HSEsol run on Cd₂₃Mg₈GeSe₃₂ [#111] finished: computed band gap including spin-orbit coupling = 1.10 eV, ρ_calc = 5.08 g/cm³, energy relative to the most stable decomposition products = 26 meV per atom
r2SCAN run on SnPtO₄(1 0 0) [#109] finished: surface energy γ = 1.47 J m-2
r2SCAN run on Ru₄Cu₃O₁₂ [#204] finished: maximum local moment m_max = 1.13 μB, magnetisation μ_0M = 0.41 T, absolute spin polarisation at the Fermi level = 97 %, energy advantage of parallel spin alignment over the best alternative arrangement = 28 meV per magnetic atom
PBEsol run on Al₂Co₃Sc [#164] finished: bulk modulus B_0 = 170 GPa
r2SCAN run on Au₁₂Pd₅Ba₂ [#166] finished: rigidity modulus = 30 GPa, elastic modulus (E) = 84 GPa
LDA run on Ta2Te3 [C2/m] finished: average surface energy of the equilibrium crystal shape = 0.27 J m-2, relative area of the most exposed facet family in the Wulff construction = 81 %, flatness of the Wulff construction = 7.26, elongation of the Wulff shape = 1.17, particle sphericity from the Wulff construction = 0.49, formation energy of a 5 nm nanoparticle = -0.262 eV/atom
r2SCAN run on Lu2ZrO5 [Cmcm] finished: net magnetic moment μ = 0.00 μ_B/atom
HSE06 run on BeZn₂O₃ [#36] finished: ΔE_f = -1.96 eV/atom
r2SCAN+U run on ThCrSbO₆(101̄2) [#163] finished: surface energy γ = 1.29 J m-2
r2SCAN+rVV10 run on ZrMgCl₆ [#163] finished: rigidity modulus = 10 GPa, elastic modulus (E) = 24 GPa
r2SCAN run on beta-tungsten monoboride(1 3 0) finished: workfunction = 4.81 eV
PBEsol run on SnNiLa [#62] finished: net magnetic moment μ = 0.00 μ_B/atom
PBEsol run on HfZr5N5 [C2/m], (010) surface finished: workfunction = 2.69 eV
LDA run on TiTe₅ [#63] finished: net magnetic moment μ = 0.00 μ_B/atom
r2SCAN+rVV10 run on Ta₂ZrC(0 2 1) [#65] finished: surface energy γ = 2.87 J m-2
r2SCAN run on Al₂FeZr₆ [#189] finished: rigidity modulus = 52 GPa, elastic modulus (E) = 134 GPa
LDA run on ScHfSn [P4/nmm] finished: average surface energy of the equilibrium crystal shape = 1.32 J m-2, relative area of the most exposed facet family in the Wulff construction = 40 %, flatness of the Wulff construction = 1.678, elongation of the Wulff shape = 1, particle sphericity from the Wulff construction = 0.87, formation energy of a 5 nm nanoparticle = -0.315 eV/atom
r2SCAN+rVV10 run on AgY₅Te₄ [#87] finished: computed VBM–CBM gap = 0.00 eV
the study of doping limits (r2SCAN, against HSE06's band edges) run on wurtzite magnesium telluride finished: CBM energy minus n-type Fermi-level pinning energy = -0.05 eV, p-type pinning energy relative to the VBM = 0.13 eV
r2SCAN run on Ni₈Si(3 0 1) [#139] finished: r2SCAN E_ads(H₂O, molecular) = -0.48 eV
HSE06 run on Mo₂Cs₃N₅ [#80] finished: computed minimum direct band gap = 2.51 eV
r2SCAN+rVV10 run on HfGeSe₃ [#62] finished: ρ_calc = 6.24 g/cm³, energy relative to the most stable decomposition products = 14 meV per atom, atomization energy per atom = 4.78 eV/atom
r2SCAN run on Mn5PdS8 [F-43m] finished: computed VBM–CBM gap = 0.00 eV
r2SCAN run on monoclinic lutetium(III) oxide finished: ρ_calc = 10.28 g/cm³, energy relative to the most stable decomposition products = 43 meV per atom, atomization energy per atom = 7.25 eV/atom [experiment: Lu2O3 (Ia-3): density = 9.41 g/cm³]
r2SCAN run on Ga₂V₅C₃ [#166], H in dilute solid solution finished: E_sol(H_C) = 0.15 eV, ΔH_sol(H on C site) at saturation = 0.37 eV, H_C defect relaxation volume ΔV_rel = -2.0 Å^3
r2SCANh run on Zn₁₆Mg₁₆TeS₃₁ [#44] finished: ΔE_f = -1.31 eV/atom
r2SCAN run on Cr₂NdB₆ [#71] finished: elongation of the Wulff shape = 1.1, flatness of the Wulff construction = 1.126, relative area of the most exposed facet family in the Wulff construction = 38 %, average surface energy of the equilibrium crystal shape = 2.31 J m-2, formation energy of a 5 nm nanoparticle = -0.341 eV/atom, particle sphericity from the Wulff construction = 0.94
r2SCAN run on Rb2SrNb2O7 [I4/mmm] finished: ρ_calc = 5.10 g/cm³, energy relative to the most stable decomposition products = -36 meV per atom, atomization energy per atom = 5.86 eV/atom
r2SCAN run on Ta₁₆SiC₈As₇ [#187] finished: ρ_calc = 13.01 g/cm³, energy relative to the most stable decomposition products = 13 meV per atom, atomization energy per atom = 7.31 eV/atom, N(E_F) = 0.30 per eV per atom
HSE06 run on SnZrO₄ [#65] finished: computed minimum direct band gap = 3.96 eV, computed band gap including spin-orbit coupling = 3.96 eV, ρ_calc = 6.10 g/cm³, energy relative to the most stable decomposition products = 35 meV per atom
r2SCAN run on Zn₁₅Ir [#187] finished: ΔE_f = -0.08 eV/atom
r2SCAN run on Zn₂PtTi(1 1 0) [#216] finished: surface energy γ = 1.66 J m-2